First-principles data

Crystal & System & Theory & Shortest S–I bond length (central atom to ligand) [Å] & Longest S–I distance from the central atom to a ligand [Å] & ∠I–S–I [degrees] \\
\hline
gaseous SI2⁻ & doublet, anion of: sulfur diiodide & ωB97X-D3(BJ) & 2.364 & 2.873 & 112 \\